Calculations on Cl substituting for O in cubic antiperovskite Ca3GeO in Pm-3m (1 in 8) with SCAN (remark: doubtful: it includes the strain energy of another functional's geometry) yield a substitutional energy of 5.08 eV. Calculations on neutral H at an interstitial site in Mg3MnN3 in P-3 (42-atom supercell, elemental reference states) with DFT (PBEsol) yield a formation energy of 0.37 eV. Calculations on tellurium dioxide (TeO2) in Ima2 with DFT-LDA (remark: doubtful: it includes the strain energy of another functional's geometry) yield a formation enthalpy of -1.29 eV atom⁻¹. As measured, TeO2 (P41212) has a formation enthalpy of -322.6 kJ/mol, or -1.115 eV/atom (298 K). Calculations on Al10AsP7Sb2 in Pm with DFT (PBEsol) yield a calculated E_g of 0.00 eV. With optB88-vdW, we obtain for Sc2RhGa3 in P63/mmc (remark: doubtful: it includes the strain energy of another functional's geometry) a formation enthalpy of -0.70 eV atom⁻¹. With DFT (r2SCAN), we obtain for Hf5C4N (010) in Immm (film 6.9 angstroms in thickness) (remark: doubtful) a workfunction of 3.31 eV. Calculations on a P-on-O substitution (site 1 of 4) in La2TaNbO8 in P2 (12.5% P substitution) with GW (G0W0@r2SCAN) yield a calculated maximum bandgap in the neighbourhood of the Fermi energy of 1.611 eV and a calculated HOMO-LUMO energy gap ΔE_HL of 1.611 eV. With DFT-LDA, we obtain for a neutral Hf vacancy defect in HfVMn4 in F-43m (24-atom supercell) a DOS within ~0.4 eV of E_F of 1.504 states/eV per atom, a spin polarization around the Fermi energy of 14.14 %, a total spin magnetic moment of the cell of 7.868 Bohr magnetons and a maximum site-projected spin moment of 1.104 Bohr magnetons.